Simulation summary

We ran RPBE on W substituting for Si at the (113) twin boundary in C54 TiSi$_{2}$ (1.4 solute atoms per nm², with a the shortest axis and c the longest) (remark: not checked against measurements) and found that its segregation energy from the same sort of site in bulk TiSi$_{2}$ (negative if bound) at the most stable site is -1.65 eV.